First-principles data

Lu2(CN2)3 [R-3c] | r²SCAN | enthalpy of formation: -0.92 eV/atom
Ag3TaSe2S2 [Cmm2] | r²SCAN+rVV10 | enthalpy of formation: -0.47 eV/atom
Pu3Si2 [#14] | r²SCAN | enthalpy of formation: -0.57 eV/atom
ZrNi2P2 [#139] | r²SCAN | enthalpy of formation: -0.91 eV/atom
BaIn2O4 [#11] | r²SCAN | enthalpy of formation: -2.17 eV/atom
H-lanthanum borate [#11] | r²SCAN | enthalpy of formation: -3.33 eV/atom
Cs2Rb3KI6 [#12] | r²SCAN+rVV10 | enthalpy of formation: -1.72 eV/atom
K4Fe3F12 [#12] | r²SCAN+U | enthalpy of formation: -2.87 eV/atom
Y2IrO6 [P42/mnm] | r²SCAN | enthalpy of formation: -2.43 eV/atom
cubic perovskite LaCuO3 | r²SCAN | enthalpy of formation: -2.25 eV/atom
Ca2Ge7O16 [#117] | r²SCAN | enthalpy of formation: -2.12 eV/atom
MgGe2Te3 [Immm] | r²SCAN+rVV10 | enthalpy of formation: -0.33 eV/atom
CuTiF6 (copper(II) hexafluorotitanate) [#2] | r²SCAN | enthalpy of formation: -2.98 eV/atom
Tb2Cr2C3 [#12] | r²SCAN | enthalpy of formation: -0.35 eV/atom
Ag3CoF6 [#14] | r²SCAN+U | enthalpy of formation: -1.59 eV/atom
Ca2WO5 [#5] | r²SCAN | enthalpy of formation: -2.92 eV/atom
Sr3MgSiN4 [#52] | r²SCAN | enthalpy of formation: -1.12 eV/atom
M'-ytterbium tantalate | r²SCAN | enthalpy of formation: -3.36 eV/atom
CuNbF6 [#225] | r²SCAN | enthalpy of formation: -2.80 eV/atom
Cs2TlNbS4 [#12] | r²SCAN+rVV10 | enthalpy of formation: -1.27 eV/atom
KCa4(BO3)3 [#40] | r²SCAN | enthalpy of formation: -3.03 eV/atom
BaCN2 [R-3c] | r²SCAN | enthalpy of formation: -0.89 eV/atom [lab value: BaCN2 (phase not stated): formation enthalpy = -266.9 kJ/mol]
Nb3S4 [#176] | r²SCAN | enthalpy of formation: -1.30 eV/atom
La4As3 [#220] | r²SCAN+rVV10 | enthalpy of formation: -1.55 eV/atom